Simulation summary

According to DFT-PBEsol, MoRu2Co (P-6m2) has a formation energy per atom of 0.14 eV per atom.
According to DFT-PBE, Au2Ge2Te5 (P3m1) (P3m1 configuration, 14% heteroatomic pairs) (remark: doubtful: it includes the strain energy of another functional's geometry) has a formation energy per atom of -0.04 eV per atom.